Computed values

Task: estimate the r2SCAN+rVV10 result for MoO2Cl2 adsorbed on a full inhibitor layer of pyridine (bound by pyridine → pyridine*; 2.5 per nm²) on Ru(0001) (clean surface) (1.57 nm² supercell) (remark: the inhibitors move aside, over an unknown barrier).
Answer: shortest Mo–N distance between the molecule and an inhibitor (Mo in the molecule, N in the inhibitor) 2.31 Å, closest O···Ru contact, O of the molecule to Ru of the surface 1.94 Å, precursor Mo height relative to the top of the undisturbed layer (highest heavy atom) 1.1 Å and net molecular charge in the adsorbed state (Bader partitioning) -0.76 e